Simulation summary

crystal & case & theory & remark & result \\
\hline
an O vacancy near the interface of amorphous ZrO2 on amorphous Al2O3 & 0.9 Å into the amorphous Al2O3 from interface 1, total charge +1, reaction: H in the O vacancy → the vacancy + H on a nearby anion & HSE & one path at one site in one model; the products have a lower arrangement; not checked against measurements & barrier height for the reverse reaction 0.63 eV; reaction energy, ΔE 2.42 eV \\
bare Mo(110) surface & reaction MoOCl4 → MoCl4* + O* at a full inhibitor layer of butanal (bound by butanal → C4H7O* + ½ H2; 5.9 per nm²), cell footprint 1.54 nm², gas pressure set to 10 Pa & transition-state theory on optB88-vdW//r2SCAN+rVV10 & not checked against measurements; a product has no bond to the surface, and might desorb; an unconfirmed saddle; each molecule is taken to wait as the bound ion; its electronic state is in doubt; the adsorbed precursor is ionized, so this holds only at about one per cell; the product can fall back, so it assumes a further step that takes 1 s; with estimated vibrations & log10 of the net rate per site in s⁻¹ at 250 °C, ignoring competing reactions -9.0; log10 of the net rate per site in s⁻¹ at 400 °C, ignoring competing reactions -4.4; log10 of the net rate per site in s⁻¹ at 550 °C, ignoring competing reactions -4.6 \\
dissociation of [Pb(C₃H₄N₂)(H₂O)₅]²⁺ into [Pb(C₃H₄N₂)(OH)(H₂O)₂]⁺, H⁺ and 2 H₂O in water & ligand, in any protonation state: pyrazole & r2SCAN-D4/SMD//B3LYP-D4 with 12 explicit outer waters & the same calculation in ωB97M-V/SMD missed its lab check; the method's mean absolute error on like measurements is 2.6 log units & dissociation constant (pKa, 25 °C) 5.0 \\
the gas-phase reaction ZnMe(acac) → ZnMe + acac & acac: acetylacetonato & ωB97M-V//PBE0-D3(BJ) & not checked against measurements & bond dissociation energy at 298 K (as an enthalpy) 407.5 kJ/mol; ΔrG (298 K, 1 bar) 355 kJ/mol; ΔrG (500 K, 1 bar) 317 kJ/mol; ΔrG (700 K, 1 bar) 280 kJ/mol \\
SiH2F2 adsorbed on Si/Ti-terminated C54-TiSi2(131) (axes a < b < c) & - & rev-vdW-DF2 & this method missed its lab check; some starts fell apart, so it may be short-lived & surface binding energy of the adsorbate, Eb (negative if bound) -1.26 eV; formation energy w.r.t. HF(g) + SiH₄(g) + H₂(g) -3.74 eV \\
dissociative ionization of gaseous AcOH by electron impact to give HOCO + CH₃⁺ + 2 e⁻ & parent molecule: acetic acid & PBE0-D3(BJ)//ωB97X-D3(BJ) & - & 0 K thermochemical threshold energy 13.98 eV \\
the aqueous conversion of [MoO2(C6H6O7)(OH)]⁻ (distorted octahedral, singlet, ligand bound by 1 alcohol O and 2 carboxyl O, protonated at carboxyl O ×2) to [MoO2(C6H6O7)(OH)]⁻ (trigonal bipyramidal, singlet, ligand bound by 1 alcohol O and 1 carboxyl O, protonated at carboxyl O ×2) & ligand, in any protonation state: citrate & r2SCAN-D4/SMD//B3LYP-D4 with no outer waters & not checked against measurements & standard-state Gibbs free energy change (25 °C) 17.2 kJ/mol \\
Si₃N₄/Al₀.₂₅Ga₀.₇₅N (polar faces) & Si atom (bonded to 4 N at 1.64 to 1.82 Å; 2.0 Å from the defect's centre; 3.0 Å into the amorphous Si3N4 from the interface at the N face (000-1) of Al0.25Ga0.75N) at an N vacancy (charge -1; 2.3 Å into the amorphous Si3N4 from the interface at the N face (000-1) of Al0.25Ga0.75N) in a stack & HSE06 ΔSCF & atoms' shifts narrowly missed their lab check; one small model of the interface; includes a wider rearrangement of the stack; a bond of the stack has broken; the frozen core made Si's shifts 12% too large in test molecules & Si 2p chemical shift relative to the same atom in the absence of the defect -1.75 eV \\
amorphous InGaZnO4 & Zn atom (bonded to 4 O at 1.90 to 2.02 Å), defect-free, quenched sample 6 & LAK on r2SCAN geometries & such values missed their lab check; a learned potential made the glass & ⁶⁷Zn quadrupolar coupling constant C_Q 25.9 MHz \\
WF₃* → WF₂* + F* on W(110) & - & r2SCAN+rVV10//rev-vdW-DF2 & the same calculation in rev-vdW-DF2 missed its lab check & transition-state energy relative to the adsorbed reactant 0.72 eV \\
reaction Co(NO)* → Co* + NO* on Si-terminated CoSi2(111) precovered with 2.7 Co per nm² & slab area 1.12 × 10⁻¹⁴ cm² per cell & rev-vdW-DF2 & the program warned about an electronic state & cobalt-nitrogen distance in the activated complex (bond being broken) 2.42 angstrom; abs(ν_imag) at the TS, rigid slab 117 cm-1; q_Bader(ads) at the TS -0.92 e; zero-point energy correction to the forward activation energy -0.07 eV \\
gas-phase abstraction Ru(PhEt)(chd) + CH3 → Ru(cyclo[C(CH2CH2)CHCHCHCHCH])(chd) + CH4 & PhEt: ethylbenzene, chd: 1,3-cyclohexadiene & transition-state theory with Eckart tunneling on ωB97M-V//ωB97X-D3(BJ) & not checked against measurements & log₁₀ reaction probability per collision (100 °C, high-pressure limit) -10.8; log₁₀ reaction probability per collision (200 °C, high-pressure limit) -9.7; log₁₀ reaction probability per collision (300 °C, high-pressure limit) -8.8; log₁₀ reaction probability per collision (400 °C, high-pressure limit) -8.2 \\